{"compound": "diamond-cubic Ge", "space_group": "Fd-3m", "system": "Co on Ge's site, at the measured lattice, charge -1, spin 1, about C3v symmetry, nucleus: Co with 4 Ge at 2.36 to 2.39 Å, part of the defect and with the most spin", "method": "DD-PBE0 on HSE06 geometries", "remark": "not checked against measurements; a mean over unlike nuclei or directions; sensitive to the k-mesh; rough, as it's sensitive to the k-mesh", "quadrupole coupling eQVzz/h of ⁵⁹Co [MHz]": 31.7}
{"compound": "Na and In co-doped wurtzite ZnO (8.33% and 8.33% of cation sites, respectively)", "system": "stress-free, single Zn₄₀Na₄In₄O₄₈ special quasirandom structure, collective polarization reversal through the hexagonal-BN-like intermediate", "method": "r²SCAN+rVV10", "volume per cation site (at the transition state) [Å³]": 23.35, "c/a ratio (at the transition state)": 1.297, "calculated band gap (at the transition state) [eV]": 1.05}
{"compound": "bulk Si (Fd-3m) containing Be_Si defects at a site fraction of 1.56% (7.7×10²⁰ cm⁻³)", "system": "without spin-orbit coupling, periodic arrangement of neutral dopant atoms, undoped bulk r2SCAN cell dimensions", "method": "HSE06 on r²SCAN geometries", "remark": "this method missed its lab check", "calculated change in the band gap (undoped host with as many holes in jellium) [eV]": -0.014, "optical effective mass (undoped host with as many holes in jellium) [m_e]": 0.390, "unscreened plasma energy (undoped host with as many holes in jellium) [eV]": 2.34}
{"compound": "8-formula-unit CaTiO₃ perovskite supercell with 2 Pb substituted for Ca", "system": "single SQS, zero stress, space group P42mc", "method": "GGA-PBEsol", "remark": "not checked against measurements", "lowest zone-center optical phonon (40-atom cell, no LO-TO splitting) [cm-1]": 48, "highest zone-center optical phonon (40-atom cell, no LO-TO splitting) [cm-1]": 808}
{"compound": "interstitial H atom close to the interface of a-Al₂O₃ with bixbyite-type In₂O₃(001)", "system": "1.3 Å from interface 2 on the bixbyite In₂O₃ side, q = +1: bonded to 1 O, q = -1: bonded to 1 In", "method": "HISS", "remark": "one site in one model; shallow levels aren't counted", "stable charge across the gap of bixbyite In2O3 [e]": 1}
{"compound": "periclase (MgO)", "system": "defect pair of scandium incorporated on the magnesium sublattice and titanium incorporated on the magnesium sublattice, ground-state configuration in each charge state", "method": "r²SCAN", "remark": "not checked against measurements", "transition level above valence band (+1/0) [eV]": 4.72, "pressure coefficient of the transition level's height above the valence band (+1/0) [meV/GPa]": 8, "pressure coefficient of the transition level's depth below the conduction band (+1/0) [meV/GPa]": 54}
{"compound": "(101̄0) surface of AlN with one OH group bound to each outermost aluminum atom and one hydrogen atom to each outermost nitrogen atom", "system": "Cl atom (bonded to Si; accepting an H bond from N; one of 2 alike) of intact adsorbed SiH2Cl2, adsorbate coverage of 1.08 per nm²", "method": "PBEsol ΔSCF on r²SCAN+rVV10 geometries", "remark": "not checked against measurements; the surface is metastable, as it has a lower form", "core-level Cl 2p3/2 binding-energy shift (relative to Cl bonded to Si in gaseous SiH2Cl2) [eV]": -3.30}
{"compound": "interstitial O in a non-crystalline In-Ga-Zn mixed oxide (In:Ga:Zn = 1:1:4 by moles of metal)", "method": "r²SCAN", "remark": "a learned potential made the glass; not checked against measurements; it may sooner change its charge at some sites; a lower hop is often missed", "standard deviation over sites of the lowest single-hop barrier (charge -2, the spare oxide ion moves on) [eV]": 0.19}
{"compound": "diamond (C)", "system": "defect pair of magnesium on a lattice site and sulfur on a lattice site, charge +1, spin 1/2, about C3v symmetry, nucleus: C with 4 C at 1.51 to 1.55 Å, 2.31 Å from the atom with the most spin, mean of 6 alike", "method": "HSE", "isotropic ¹³C hyperfine coupling a [MHz]": 8.23, "axial ¹³C hyperfine coupling b (A∥ = a + 2b) [MHz]": 1.39, "net spin on the atom (in its Voronoi cell) [electrons]": 0.010, "net s spin on the atom (in its PAW sphere) [electrons]": 0.001, "net p spin on the atom (in its PAW sphere) [electrons]": 0.007}
{"compound": "6-atom aluminum cluster adsorbed on θ-TaN(0001) whose next N sites are all filled by NH", "system": "unreacted adsorbed state", "method": "RPBE", "remark": "the same calculation in r2SCAN+rVV10 missed its lab check; rests on an intact structure that is metastable against reacting with the surface; the flat form may be barely stable, or a saddle; an idealized termination", "energy of the heaped or upright form less the flat-lying form [eV]": -3.81}
{"compound": "(101) surface of α-cristobalite SiO₂ with a single-silanol density of 4.9 nm⁻²", "system": "F atom (in a molecule with no bond to the surface; bonded to I; F-I 1.83 Å) of intact adsorbed IF5, adsorbate coverage of 0.61 per nm²", "method": "r²SCAN ΔSCF on r²SCAN+rVV10 geometries", "remark": "not checked against measurements", "initial-state part of the F 1s shift (relative to F bonded to I in gaseous IF5, 1.83 Å from its heavy neighbour) [eV]": -0.43}
{"compound": "SiC", "space_group": "F4̄3m", "system": "biaxial tension, εxx = εyy, σzz = 0, z ⊥ (100)", "method": "r²SCAN", "mean in-plane true stress (at 24% biaxial strain) [GPa]": 53.9, "mean in-plane true stress (at 26% biaxial strain) [GPa]": 54.8, "mean in-plane true stress (at 28% biaxial strain) [GPa]": 55.2, "mean in-plane true stress (at 30% biaxial strain) [GPa]": 55.2, "mean in-plane true stress (at 32% biaxial strain) [GPa]": 40.4}
{"compound": "bare Ni(111) surface", "system": "ordered monolayer of the phosphonic acid C18H39O3P (R-PO(OH)2 → RPO3* + H2, R = octadecyl), molecules packed at 4.81 per nm², 1 to a cell", "method": "rev-vdW-DF2", "remark": "this kind of calculation missed its lab check", "monolayer thickness (from the uncoated surface's top atom to the molecules', not counting H) [Å]": 21.3}
{"compound": "interstitial H in amorphous Ga-Zn oxide (Ga:Zn = 5:1)", "system": "174-atom sample no. 2", "method": "r²SCAN + transition-state theory", "remark": "a learned potential made the glass; the activation energy is too high, to judge by measurements", "log10 of the defect's diffusivity in cm²/s (at 100 °C, Fermi level at the conduction band minimum, with trapping at charge -1)": -12.2, "log10 of the defect's diffusivity in cm²/s (at 200 °C, Fermi level at the conduction band minimum, with trapping at charge -1)": -10.2, "log10 of the defect's diffusivity in cm²/s (at 300 °C, Fermi level at the conduction band minimum, with trapping at charge -1)": -9.0, "log10 of the defect's diffusivity in cm²/s (at 400 °C, Fermi level at the conduction band minimum, with trapping at charge -1)": -8.2}
{"compound": "S-substituted 4H-SiC (P63mc, dopant concentration 7.6×10²⁰ cm⁻³, 1.56% of C positions)", "system": "ordered neutral dopant array, h-type site with 4 silicon neighbours, undoped r2SCAN cell, mirror (m) site symmetry, no spin-orbit coupling", "method": "HSE06 on r²SCAN geometries", "remark": "not checked against measurements; another form is close in energy, and other methods may prefer it; one dopant per cell can't show mixed charge states", "number of free carriers per dopant in the host's bands": 0.00}
{"compound": "a single In adatom on Rh(111)", "method": "GGA-PBEsol", "remark": "the same calculation in r2SCAN+rVV10 missed its lab check on barriers", "hopping diffusion barrier in the easiest direction [eV]": 0.081}
{"compound": "BN", "space_group": "F-43m", "system": "C on B's site, charge -1, Cs symmetry", "method": "RPBE at r²SCAN's lattice", "mean distance from C to 3 N neighbours (for the defect's C) [Å]": 1.485}
{"compound": "diffusion of the Al vacancy along the coincidence interface of Al3Sc(111) with N-terminated wurtzite AlN(000-1)", "system": "matched at 4:13 surface cells, rotated by 13.9°, AlN strained by 3.2% and 3.2%", "method": "GGA-PBEsol", "remark": "the same calculation in r2SCAN missed its lab check; an idealized interface", "migration barrier (along [10-1]) [eV]": 0.94, "migration barrier (along [-12-1]) [eV]": 0.98, "migration barrier in the easiest direction minus the bulk's [eV]": -0.05, "migration barrier in the easiest direction minus the bulk's, plus the segregation energy [eV]": -0.81}
{"compound": "gas-phase conversion of SiHCl₂OCH₃ to SiHCl(OCH₃)₂ via protonolysis by CH₃OH with release of HCl", "method": "CCSD(T)//ωB97X-D3(BJ)", "reaction enthalpy at 298 K [kJ/mol]": -20.5}
{"compound": "InGaZnO₄", "space_group": "P2/m", "system": "defect pair of magnesium incorporated on the zinc sublattice and tungsten incorporated on the indium sublattice, Ga and Zn ordered in rows, charge +1, spin 1, on the In site with 6 O at a mean 2.19 Å, about C1 symmetry, nucleus: In with 6 O at 2.14 to 2.23 Å, 3.34 Å from the atom with the most spin", "method": "DD-PBE0 on HSE06 geometries", "remark": "sensitive to the k-mesh; the isotropic part lacks core polarization", "isotropic ¹¹⁵In hyperfine coupling a [MHz]": 231, "axial ¹¹⁵In hyperfine coupling b (A∥ = a + 2b) [MHz]": 2.66}
{"compound": "an O vacancy near the interface of Al2O3 on Al0.25Ga0.75N(0001)", "system": "1.1 Å into the amorphous Al2O3 from interface 1, the Ga face, (0001), of Al0.25Ga0.75N against Al2O3, total charge +2, reaction: H in the O vacancy + H on a nearby anion → the vacancy + H2", "method": "r²SCAN", "remark": "one path at one site in one model; the reactants have a lower arrangement; not checked against measurements", "forward barrier [eV]": 0.45, "reaction energy (final less initial state) [eV]": 0.23}
{"compound": "amorphous In-Ga-Zn-O (In:Ga:Zn = 2:1:2)", "system": "O atom (bonded to 1 In, 1 Ga and 1 Zn; to 1 In, 1 Ga and 2 Zn without the defect; 2.70 Å from the defect) at an O vacancy (charge 0; the missing O was bonded to 1 In, 1 Ga and 1 Zn; nearest metals Ga at 1.7 Å, Zn at 1.8 Å, Zn at 2.6 Å, In at 2.9 Å and Ga at 3.7 Å)", "method": "LAK on r²SCAN geometries", "remark": "such values missed their lab check; a learned potential made the glass; the sign means little, as η is near 1", "quadrupole coupling C_Q of ¹⁷O [MHz]": -4.43}
{"compound": "amorphous In-Ga-Zn-O (In:Ga:Zn = 2:3:1)", "system": "In atom (with a share of the trapped electrons; neighbours O at 2.13, 2.20, 2.37 and 2.42 Å; nearest metal Zn at 2.82 Å; 5.24 Å from the defect) at interstitial H (charge -1; as a hydroxyl; nearest metals Ga at 2.5 Å, In at 2.7 Å, In at 2.8 Å, In at 3.0 Å and Ga at 3.0 Å)", "method": "r²SCAN", "remark": "such values missed their lab check, which had only other elements; a learned potential made the glass; it may ionize in a larger cell; metals trap two of the electrons, and in HSE06 such forms are almost never as stable as charge +1", "quadrupole coupling C_Q of ¹¹⁵In [MHz]": -264, "field-gradient asymmetry η": 0.36}
{"compound": "cubic CdTe", "system": "copper incorporated on the cadmium sublattice, charge -1, atom: Te with 1 Cu at 2.61 Å and 3 Cd at 2.82 Å, 2.6 Å from the defect", "method": "HSE06 ΔSCF on r²SCAN geometries", "remark": "such values missed their lab check, which had only other elements", "core-level Te 3d binding-energy shift (relative to the perfect crystal) [eV]": -0.44}
{"compound": "La-doped HfO2/SiO2 on Si(001)", "system": "O vacancy with added F (charge +1; at the SiO2/HfO2 interface nearest the channel's upper face; nearest its centre are F at 0.0 Å, Si at 1.7 Å and O at 2.5 Å) in a stack", "method": "PBEsol on HSE06 geometries", "remark": "atoms' shifts narrowly missed their lab check; one small model of the interface", "initial-state O 1s binding-energy shift caused by the defect (one atom 3.7 Å from the defect's centre, the higher in value of 2 sorts there) [eV]": 0.34}
{"compound": "Ru(C2H5)Cp(CO)2 adsorbed on Ru(0001) precovered with 7.5 CO per nm²", "system": "lateral cell area: 1.59 nm²", "method": "rev-vdW-DF2", "net Bader charge on the adsorbate [e]": -0.45, "work function change on adsorption [eV]": -0.89, "highest harmonic wavenumber of the adsorbate [cm-1]": 3184}
{"compound": "interstitial H in amorphous Sn-Zn oxide (Sn:Zn = 1:2)", "system": "154-atom sample no. 1", "method": "HISS", "remark": "a learned potential made the glass; the activation energy is too high, to judge by measurements on In-Ga-Zn oxides", "long-range migration barrier from the deepest site (charge +1) [eV]": 1.64}
{"compound": "ordered Hf₀.₅Zr₀.₅O₂", "space_group": "Pc", "system": "defect pair of gallium incorporated on the hafnium sublattice and tungsten incorporated on the hafnium sublattice, polar orthorhombic phase, Hf and Zr in alternate (001) planes, charge -1, spin 1, about C1 symmetry, nucleus: Zr with 7 O at 2.08 to 2.29 Å, 3.38 Å from the atom with the most spin", "method": "r²SCAN on HSE06 geometries", "remark": "hardly checked against measurements for such a metal; the isotropic part lacks core polarization; in a test radical the isotropic part was over 25% off the all-electron value", "axial ⁹¹Zr hyperfine coupling b (A∥ = a + 2b) [MHz]": -0.48}
{"compound": "yttrium aluminum garnet (Y₃Al₅O₁₂)", "system": "calcium incorporated on the yttrium sublattice", "method": "DD-RSH-CAM", "remark": "a lower state may be missing; the carriers may be the host's own; a charge may not be stable; the host's gap may be too wide; this method missed its lab check", "transition level above valence band (+3/+1) [eV]": 1.13, "transition level below conduction band (+3/+1) [eV]": 6.94}
{"compound": "amorphous oxide of In and Zn in the atomic ratio 1:1", "system": "Zn atom (bonded to 4 O; 3.66 Å from the defect) (the higher in coupling of 2 such) at an O vacancy holding one H (charge -1; as H on metal; the missing O was bonded to 1 In and 2 Zn; nearest metals Zn at 1.7 Å, Zn at 1.9 Å, In at 2.1 Å, Zn at 3.3 Å and Zn at 3.5 Å)", "method": "HSE06 on r²SCAN geometries", "remark": "such values missed their lab check; a learned potential made the glass; it may ionize in a larger cell; metals trap two of the electrons, and in HSE06 such forms are almost never as stable as charge +1", "quadrupole coupling C_Q of ⁶⁷Zn [MHz]": -14.9}
{"compound": "amorphous In-Ga-Zn oxide (In:Ga:Zn = 1:3:2)", "system": "O atom (bonded to 2 Ga and 1 Zn; 2.82 Å from the defect) at interstitial H (charge +1; as a hydroxyl; nearest metals Ga at 2.3 Å, Zn at 2.4 Å, Zn at 2.4 Å, Ga at 2.7 Å and Zn at 2.7 Å)", "method": "r²SCAN", "remark": "not checked against measurements; a learned potential made the glass; without the cell's charged background, about 0.2 eV higher per unit of positive charge; with the core hole its sign may differ", "initial-state O 1s binding-energy shift (relative to its element's mean in the defect-free film) [eV]": 0.10, "initial-state O 1s binding-energy shift (relative to the same atom without the defect) [eV]": 0.20}
{"compound": "hcp Hf bicrystal boundary of symmetric tilt type, GB plane (303̄4), tilt axis [12̄10]", "method": "r²SCAN", "remark": "this method missed its lab check", "grain boundary energy [J/m²]": 0.798, "excess volume per area [Å]": 0.09}